We ran r2SCAN with HSE06 band edges on a Zn vacancy defect in rhombohedral ZnTiF₆ (zinc fluorotitanate) in No. 148 and found that its unpaired electron number in the q = 0 state is 0.00, its unpaired electron number in the q = -1 state is 1 and its unpaired electron number in the q = -2 state is 0.00.